formula & space group & functional & remark & result \\
\hline
W₂MoSi₆ & #21 & DFT-PBEsol & doubtful & Hill shear modulus 158.5 GPa; VRH Young's modulus 386.8 GPa; Poisson's ratio (Voigt–Reuss–Hill average) 0.220; longitudinal wave velocity of the polycrystalline aggregate 7.104 km s⁻¹; vt (polycrystal) 4.256 km s⁻¹; Debye temperature from elastic constants 591.3 K \\
Cd2P2O7 & C2/m & MACE-MPA-0+D3(BJ) (machine-learned potential) & - & Hill shear modulus 39.64 GPa; VRH Young's modulus 105.6 GPa; highest Γ-point phonon frequency of the simulation cell 1048 cm⁻¹; Poisson's ratio (Voigt–Reuss–Hill average) 0.332; longitudinal wave velocity of the polycrystalline aggregate 5.775 km s⁻¹; vt (polycrystal) 2.894 km s⁻¹ \\
Ti3Co2NiGeSi2 & Pm & MACE-MPA-0 (machine-learned potential) & - & Hill shear modulus 78.09 GPa; VRH Young's modulus 204.9 GPa; highest Γ-point phonon frequency of the simulation cell 407.6 cm⁻¹; excess enthalpy over a mechanical mixture of P6̄ Ti₃Co₃GeSi₂ and P6̄ Ti₃Ni₃GeSi₂ -3.935 meV per atom \\
Sc2InAl2N5 & R-3m & MACE-MPA-0+D3(BJ) (machine-learned potential) & - & Hill shear modulus 120.2 GPa; VRH Young's modulus 305.6 GPa; C11 415.5 GPa; C12 167.7 GPa; C13 111.0 GPa; C33 399.0 GPa \\